{"compound": "Si_Ru substitution at the Σ3 (111)[1-10] STGB in CsCl-type RuAl", "system": "1.62 solute atoms per nm²", "method": "r²SCAN", "remark": "not checked against measurements", "E_seg (best site, relative to the matching site in bulk RuAl, negative if bound) [eV]": -1.38}